{"compound": "Hg3SeTe2", "space_group": "Imm2", "method": "PET-MAD-S 1.6 (machine-learned potential)", "energy of formation [eV per atom]": -0.2}